Simulation summary

At the r2SCAN meta-GGA level, Li3MgPd2H12 [P-4m2] shows a formation energy of -0.19 eV/atom.

At the r²SCAN+U level, La2W3O12 (lanthanum(III) tungstate) [C2/c] shows a formation energy of -2.81 eV/atom. When La2W3O12 (C2/c) is measured, the formation enthalpy is -4540 kJ/mol.

At the r²SCANh level, Li5Nb5O18W [P3] shows a formation energy of -2.73 eV/atom.

According to r²SCAN+U, BiLu3Mo2O12 [P2/c] has a formation energy of -2.77 eV/atom.

At the r2SCAN meta-GGA level, rock-salt cerium monocarbide shows a formation energy of -0.20 eV/atom.

At the r2SCAN meta-GGA level, β-CdTeO3 [Pnma] shows a formation energy of -1.24 eV/atom. Experiment gives CdTeO3 (amorphous) a formation enthalpy of -618 kJ/mol.

At the r²SCAN+rVV10 level, Cr3Te2Se2 [P-3m1] shows a formation energy of -0.58 eV/atom.

At the r2SCAN meta-GGA level, C12Li3Te [P-3m1] shows a formation energy of -0.19 eV/atom.

At the r2SCAN meta-GGA level, IrTe2 (iridium ditelluride) [Pnma] shows a formation energy of -0.33 eV/atom.

At the r2SCAN meta-GGA level, WC-type ZrS [P-6m2] shows a formation energy of -1.86 eV/atom.

According to r2SCAN meta-GGA, Ge5S4Se [R3m] has a formation energy of -0.17 eV/atom.

According to r²SCAN+U, Cu2TaNbO6 [C2/m] has a formation energy of -2.32 eV/atom.

At the DFT (PBEsol) level, B3Ni12P [Pm] shows a formation energy of -0.34 eV/atom.

At the r2SCAN meta-GGA level, Mo2MnFeB3 [Cmcm] shows a formation energy of -0.40 eV/atom.

According to r2SCAN meta-GGA, GeO5W [I-4] has a formation energy of -1.97 eV/atom.

According to r2SCAN meta-GGA, H9Li4Ta [R3] has a formation energy of -0.35 eV/atom.

At the r²SCAN+U level, AuFeO2 [P4_12_12] shows a formation energy of -0.92 eV/atom.

According to r²SCAN+rVV10, As3Hg2Mo2PSe4 [Pm] has a formation energy of -0.34 eV/atom.

According to r²SCAN+rVV10, CsKZn2As2 [P-3m1] has a formation energy of -0.58 eV/atom.

At the r²SCAN+U level, scheelite-type barium tungstate shows a formation energy of -2.81 eV/atom. Measurements on BaWO4 (I41/a) find a formation enthalpy of -402 kcal/mol (298 K).

At the r²SCAN+rVV10 level, Al2Ca3Ge2O12Sr [R3m] shows a formation energy of -2.74 eV/atom.

According to r2SCAN meta-GGA, AlNTi3 [Cmcm] has a formation energy of -1.09 eV/atom.

At the r2SCAN meta-GGA level, La4MgRu [F-43m] shows a formation energy of -0.24 eV/atom.

According to r²SCANh, C4MgN8Sr2Zn [Pban] has a formation energy of -0.66 eV/atom.

According to r2SCAN meta-GGA, Cu3HfNaO6Ti [P6_322] has a formation energy of -2.20 eV/atom.

At the HSEsol level, CdZn3Te4 [P-43m] shows a formation energy of -0.56 eV/atom.

According to r²SCAN+U, Cu2Nb3O11Ta [C2/c] has a formation energy of -2.58 eV/atom.

According to r2SCAN meta-GGA, La3Nb3O14Sr2 [C2] has a formation energy of -3.38 eV/atom.

According to r²SCAN+rVV10, AgO2 [P-3m1] has a formation energy of 0.31 eV/atom.

At the r2SCAN meta-GGA level, B6MgSc2 [Pmma] shows a formation energy of -0.66 eV/atom.

At the DFT (PBEsol) level, Al4LiPd2 [R-3m] shows a formation energy of -0.66 eV/atom.

According to rev-vdW-DF2, Hg3S2O7 [P1] has a formation energy of -0.95 eV/atom.